{"compound": "Sb₂AsPO₈", "space_group": "Pm", "method": "PBE+D3(BJ)", "formation energy [eV/atom]": -1.61}
{"compound": "HfTa₃(010) surface", "space_group": "Cmmm", "system": "t_film = 4.7 Å", "method": "PET-MAD-S 1.6 (machine-learned potential)", "surface energy [J/m2]": 2.27}
{"compound": "BaAg₂O₂", "space_group": "I4₁/amd", "system": "neutral Ba-site vacancy (V_{Ba}), vs. pure elements, 30 atoms/cell", "method": "PET-OMAD-S+D3(BJ) (machine-learned potential)", "formation energy [eV]": 6.77}
{"compound": "CrPS₄", "system": "ultrathin sheet", "method": "LAK", "largest spin moment on one atom [μB]": 2.996}
{"compound": "VC", "space_group": "Immm", "experiment": "VC (NaCl type, Fm-3m): band gap 0 eV (a metal, no gap)", "method": "rSCAN", "calculated band gap [eV]": 0.00}
{"compound": "CsRbSiAs2", "space_group": "Ima2", "system": "Sn substituting for As (8-fold site), 1 in 12", "method": "DFT-PBEsol", "net spin moment of the cell [μB]": 1, "largest spin moment on one atom [μB]": 0.237}
{"compound": "RuNiSi₂", "space_group": "P4/mmm", "method": "DFT-PBEsol", "density of states within about 0.4 eV of the Fermi level [states/eV per atom]": 0.369}
{"compound": "tetragonal SiS₂(110) surface", "system": "t_film = 13.3 Å", "method": "DFT-PBE", "remark": "doubtful: it includes the strain energy of another functional's geometry", "surface energy [J/m2]": 0.57}